PBEsol gives the (411) surface of CaCu3Ru4O12 (Im-3) a surface energy of 1.42 J/m². r2SCAN gives a (02-21) slab of rhombohedral Ni9Mg2Ca (R-3m, no. 166) an adsorption energy of whole H2 in r2SCAN of -0.08 eV.